{"formula": "ordered Ge0.75Si0.25", "sg": "R3m", "xc": "PBEsol", "harmonic average of the effective mass of holes over crystal directions [m₀]": 0.072}
{"formula": "Sr2AlTaO6", "sg": "P4/mmm", "case": "+1.5% (001) biaxial strain", "xc": "PBE", "remark": "doubtful", "harmonic average of the effective mass of holes over crystal directions [m₀]": 1.454}
{"formula": "BaPbSn2O6", "sg": "Amm2", "xc": "PBEsol", "remark": "doubtful", "harmonic average of the effective mass of holes over crystal directions [m₀]": 1.367}
{"formula": "GdScO3", "sg": "Pnma", "xc": "MS2", "remark": "doubtful", "harmonic average of the effective mass of holes over crystal directions [m₀]": 1.077}
{"formula": "Mg2TlAlCl8", "sg": "Cmmm", "xc": "PBE+D4", "remark": "doubtful", "harmonic average of the effective mass of holes over crystal directions [m₀]": 0.836}
{"formula": "InB5N3P3", "sg": "Amm2", "xc": "PBE+D3(BJ)", "harmonic average of the effective mass of holes over crystal directions [m₀]": 0.141}
{"formula": "Y3GaO6", "sg": "R3", "xc": "PBEsol", "remark": "doubtful", "harmonic average of the effective mass of holes over crystal directions [m₀]": 2.574}
{"formula": "BeCd3S3Se", "sg": "R3m", "xc": "PBEsol", "harmonic average of the effective mass of holes over crystal directions [m₀]": 0.322}
{"formula": "ScLuO3", "sg": "P21/m", "xc": "r2SCAN", "remark": "doubtful", "harmonic average of the effective mass of holes over crystal directions [m₀]": 0.904}
{"formula": "ScInN2", "sg": "P4/mmm", "xc": "PBEsol", "remark": "doubtful", "harmonic average of the effective mass of holes over crystal directions [m₀]": 0.508}
{"formula": "Cu3NbSe3S", "sg": "R3m", "case": "+2% (11-20) biaxial strain", "xc": "PBE", "harmonic average of the effective mass of holes over crystal directions [m₀]": 0.673, "strain energy Es [meV per atom]": 3.657, "average in-plane stress (tensile positive) [GPa]": 1.336}
{"formula": "In2Ga3AlN6", "sg": "Cm", "case": "-1.5% (001) biaxial strain", "xc": "LDA", "harmonic average of the effective mass of holes over crystal directions [m₀]": 0.366}